## silicon (Si), Pt–O complex (Pt_Si–O_i), charge +1, spin 1/2, about Cs symmetry, nucleus: Si with 3 Si at 2.36 to 2.39 Å and 1 Pt at 2.37 Å, 2.37 Å from the atom with the most spin, mean of 2 alike
DD-PBE0 on HSE06 geometries results
remark: probably depends on the cell's size; the isotropic part lacks core polarization
isotropic ²⁹Si hyperfine coupling a: -10.1 MHz
axial ²⁹Si hyperfine coupling b (A∥ = a + 2b): -7.83 MHz